DFT results

| formula | space group | functional | computed E_g [eV] |
|---|---|---|---|
| AuS2I | C222_1, No. 20 | r2SCAN+D3(BJ) | 0.84 |